Simulation summary

When WZ Al0.67Sc0.33N(0001) between (0001)-oriented hafnium plates with no voltage across them (single-domain film 8 cation planes thick, less abundant cation ordered in zigzag chains, hexagonal close-packed hafnium strained to match the film) is calculated with r2SCAN+rVV10 (remark: not checked against measurements), the lowest eigenvalue of the in-plane strain tensor of the electrode matched to the film (tension positive) is 2.2 % and the highest eigenvalue of the in-plane strain tensor of the electrode matched to the film (tension positive) is 2.7 %.
When a metal-ferroelectric-metal stack of (111)-oriented Pca2_1 ZrO2 and Rh(111) electrodes at zero bias (film: 6 cation layers, single domain, electrodes: FCC Rh strained to film, interfaces: abrupt, polarization reference: cubic fluorite) is calculated with r2SCAN+rVV10 (remark: not checked against measurements), the lowest eigenvalue of the in-plane strain tensor of the electrode matched to the film (tension positive) is 1.0 % and the highest eigenvalue of the in-plane strain tensor of the electrode matched to the film (tension positive) is 3.7 %.
When a thin-film AlN(0001) capacitor (wurtzite phase, RuO2-terminated SrRuO3(001) electrodes, short-circuited) (8 cation planes thick, cubic perovskite SrRuO3 strained to fit the film, single domain) is calculated with r2SCAN+rVV10 (remark: not checked against measurements), the lowest eigenvalue of the in-plane strain tensor of the electrode matched to the film (tension positive) is -3.1 % and the highest eigenvalue of the in-plane strain tensor of the electrode matched to the film (tension positive) is 0.7 %.
We ran r2SCAN+rVV10 on a wurtzite AlN(0001) film sandwiched between two Cu(111) electrodes under short-circuit boundary conditions (8-cation-layer film, fcc Cu electrodes strained to the film's lattice, monodomain, sharp interfaces) (remark: not checked against measurements) and found that its lowest eigenvalue of the in-plane strain tensor of the electrode matched to the film (tension positive) is 2.2 % and its highest eigenvalue of the in-plane strain tensor of the electrode matched to the film (tension positive) is 2.2 %.
We ran r2SCAN+rVV10 on a tetragonal P4mm PbTiO3(001) ferroelectric capacitor with Pt(001) electrodes under short-circuit boundary conditions (17 cation planes thick, ending in PbO, fcc Pt strained to fit the film, abrupt single-domain model) (remark: not checked against measurements) and found that its lowest eigenvalue of the in-plane strain tensor of the electrode matched to the film (tension positive) is -1.4 % and its highest eigenvalue of the in-plane strain tensor of the electrode matched to the film (tension positive) is -1.4 %.
We ran r2SCAN+rVV10 on a polar Pca2_1 ZrO2(111) slab between the W faces of two WN(0001) electrodes shorted together (monodomain ferroelectric 6 cation layers thick, NiAs-phase WN strained to be commensurate with it, sharp interfaces, zero of polarization at cubic fluorite) (remark: not checked against measurements) and found that its lowest eigenvalue of the in-plane strain tensor of the electrode matched to the film (tension positive) is -4.1 % and its highest eigenvalue of the in-plane strain tensor of the electrode matched to the film (tension positive) is -1.6 %.
We ran r2SCAN+rVV10 on FE BaTiO3 (tetragonal, P4mm, (001) orientation) between the Ru-terminated faces of two RuAl(001) electrodes shorted together (16 cation planes thick, ending in TiO2 below and BaO above, CsCl-type RuAl strained to fit the film, abrupt single-domain model) (remark: not checked against measurements) and found that its lowest eigenvalue of the in-plane strain tensor of the electrode matched to the film (tension positive) is -5.9 % and its highest eigenvalue of the in-plane strain tensor of the electrode matched to the film (tension positive) is -5.9 %.
We ran r2SCAN+rVV10 on a polar Pca2_1 Hf0.5Zr0.5O2(001) slab between the (0001) faces of two ruthenium electrodes shorted together (cation-ordered monodomain film of 8 cation layers, hcp Ru electrodes strained to the film lattice, sharp interfaces, P relative to cubic fluorite) (remark: not checked against measurements) and found that its lowest eigenvalue of the in-plane strain tensor of the electrode matched to the film (tension positive) is -5.9 % and its highest eigenvalue of the in-plane strain tensor of the electrode matched to the film (tension positive) is 2.7 %.
We ran r2SCAN+rVV10 on a tetragonal P4mm PbTiO3(001) ferroelectric capacitor with Ir(001) electrodes under short-circuit boundary conditions (17 cation planes thick, ending in TiO2, fcc Ir strained to fit the film, abrupt single-domain model) (remark: not checked against measurements) and found that its lowest eigenvalue of the in-plane strain tensor of the electrode matched to the film (tension positive) is 0.8 % and its highest eigenvalue of the in-plane strain tensor of the electrode matched to the film (tension positive) is 0.8 %.
When a metal-ferroelectric-metal stack of (001)-oriented Pca2_1 Hf0.5Zr0.5O2 and Si-terminated CoSi2(001) at zero bias (ordered-alloy film of 12 cation layers, fluorite-structure CoSi2 strained to the film lattice, monodomain with sharp interfaces, polarization relative to the cubic fluorite phase) is calculated with r2SCAN+rVV10 (remark: not checked against measurements), the lowest eigenvalue of the in-plane strain tensor of the electrode matched to the film (tension positive) is -5.1 % and the highest eigenvalue of the in-plane strain tensor of the electrode matched to the film (tension positive) is -1.2 %.
When a short-circuited NiAl(001)/AlN(0001)/NiAl(001) capacitor with a wurtzite film and Al-terminated electrodes (thickness = 8 cation planes, misfit strain applied to the CsCl-type NiAl electrodes, abrupt interfaces and a single domain assumed) is calculated with r2SCAN+rVV10 (remark: not checked against measurements), the lowest eigenvalue of the in-plane strain tensor of the electrode matched to the film (tension positive) is -6.0 % and the highest eigenvalue of the in-plane strain tensor of the electrode matched to the film (tension positive) is -5.0 %.
We ran r2SCAN+rVV10 on a shorted capacitor of tetragonal (P4mm) BaTiO3 (001) between Ag(001) electrodes (16 cation planes thick, ending in TiO2 below and BaO above, fcc Ag strained to fit the film, abrupt single-domain model) (remark: not checked against measurements) and found that its lowest eigenvalue of the in-plane strain tensor of the electrode matched to the film (tension positive) is -2.9 % and its highest eigenvalue of the in-plane strain tensor of the electrode matched to the film (tension positive) is -2.9 %.
When a wurtzite Al0.86Sc0.14N(0001) film sandwiched between two Cu(111) electrodes under short-circuit boundary conditions (8 cation layers thick, ordered alloy with minority cations in zigzag chains, fcc Cu strained to match the film, abrupt interfaces, single domain) is calculated with r2SCAN+rVV10 (remark: not checked against measurements), the lowest eigenvalue of the in-plane strain tensor of the electrode matched to the film (tension positive) is -4.2 % and the highest eigenvalue of the in-plane strain tensor of the electrode matched to the film (tension positive) is -4.0 %.
We ran r2SCAN+rVV10 on a polar Pca2_1 HfO2(001) slab between the (110) faces of two tungsten electrodes shorted together (film thickness 8 cation planes, BCC W electrodes strained to the film, sharp interfaces, single domain, cubic fluorite reference for P) (remark: not checked against measurements) and found that its lowest eigenvalue of the in-plane strain tensor of the electrode matched to the film (tension positive) is -0.1 % and its highest eigenvalue of the in-plane strain tensor of the electrode matched to the film (tension positive) is 1.7 %.
When a short-circuited TiN(111)/Al0.67Sc0.33N(0001)/TiN(111) capacitor with a wurtzite film and Ti-terminated electrodes (16 cation layers, ordered alloy whose minority cations form zigzag chains, rocksalt TiN pseudomorphic to the film, single ferroelectric domain, abrupt junctions) is calculated with r2SCAN+rVV10 (remark: not checked against measurements), the lowest eigenvalue of the in-plane strain tensor of the electrode matched to the film (tension positive) is -5.6 % and the highest eigenvalue of the in-plane strain tensor of the electrode matched to the film (tension positive) is -5.1 %.
We ran r2SCAN+rVV10 on a wurtzite GaN(0001) film sandwiched between two Ag(111) electrodes under short-circuit boundary conditions (8-cation-layer film, fcc Ag electrodes strained to the film's lattice, monodomain, sharp interfaces) (remark: not checked against measurements) and found that its lowest eigenvalue of the in-plane strain tensor of the electrode matched to the film (tension positive) is -2.9 % and its highest eigenvalue of the in-plane strain tensor of the electrode matched to the film (tension positive) is -2.9 %.